| formula | system | functional | distance from Co to N (the 3 nearest N) [Å] | stretching force constant between Co and N (the 3 nearest N) [eV/Å²] | distance from Co to N (the 4th nearest N) [Å] | stretching force constant between Co and N (the 4th nearest N) [eV/Å²] |
|---|---|---|---|---|---|---|
| hexagonal GaN | Co_Ga defect, charge -1, 3 unpaired electrons | GGA-PBEsol | 1.98 | 5.8 | 1.99 | 5.5 |